Calculated properties

## HgGa2Se2 (010) (space group C2/m, No. 12), 7.5 Å thick
LDA results
E_vac − E_CBM: 4.11 eV